Simulation summary

| compound | system | theory | remark | result |
|---|---|---|---|---|
| CHCCHCHCC* dissociation to CCCHCHCC* + H* at the (110) surface of molybdenum | - | optB88-vdW//rev-vdW-DF2 | the same calculation in rev-vdW-DF2 missed its lab check | transition-state energy relative to the adsorbed reactant 1.21 eV |
| H–N bond cleavage in adsorbed NH on Ru(101̄5), leaving H* and N* | - | r²SCAN+rVV10//rev-vdW-DF2 | the same calculation in rev-vdW-DF2 missed its lab check | transition-state energy relative to the adsorbed reactant 1.07 eV |
| the reaction SiO* → O* + Si* on Ir(211) | - | r²SCAN+rVV10//rev-vdW-DF2 | the same calculation in rev-vdW-DF2 missed its lab check; the saddle has no imaginary mode on a rigid slab | transition-state energy relative to the adsorbed reactant 1.52 eV; transition-state energy referenced to the vapour-phase reactant -3.19 eV |
| the reaction SiIOCH(CH2N(CH3)2)(CH3)* → dmap* + SiI* on Ni/Si-terminated NiSi(111) | dmap: 1-dimethylamino-2-propoxide | r²SCAN+rVV10//rev-vdW-DF2 | the same calculation in rev-vdW-DF2 missed its lab check; close to its periodic image, so may depend on the cell's size; the barrier may be too low, as DFT didn't follow the whole path | transition-state energy relative to the adsorbed reactant 0.04 eV |